DFT results

Calculations on Sb<sub>In</sub><sup>0</sup> (site 3 of 6) in In<sub>6</sub>P<sub>2</sub>As<sub>3</sub>Sb (P3m1) (36-atom cell, from the pure elements) with r²SCAN+SOC (remark: doubtful: it includes the strain energy of another functional's geometry) yield a ΔE<sub>f</sub> of 0.38 eV.
Calculations on V<sub>Y</sub><sup>0</sup> in YAgZrS<sub>4</sub> (Imma) (28-atom cell, from the pure elements) with rMS-RPBEl (remark: doubtful: it includes the strain energy of another functional's geometry) yield a ΔE<sub>f</sub> of 8.60 eV.
With SOGGA11, we obtain for V<sub>F</sub><sup>0</sup> (next to 1 Al) in weberite (Na<sub>2</sub>MgAlF<sub>7</sub>) (44-atom cell, from the pure elements) (remark: doubtful: it includes the strain energy of another functional's geometry) a ΔE<sub>f</sub> of 6.60 eV.
Calculations on a neutral Ag-on-Al antisite in Ag2AlTe3 (Cc) (36-atom cell, from the pure elements) with PET-OMAD-S (machine-learned potential) yield a ΔE<sub>f</sub> of 1.82 eV.